Simulation summary

With r²SCAN+rVV10, we obtain for a ZrSSe/WS2 van der Waals heterostructure a binding energy of 15.74 meV/Å², a spacing of 3.363 Å and an interface dipole of 0.068 eV. With r²SCAN+rVV10, we obtain for a HfNI/HfSSe van der Waals heterostructure a binding energy of 14.70 meV/Å², a spacing of 3.632 Å and an interface dipole of -0.111 eV.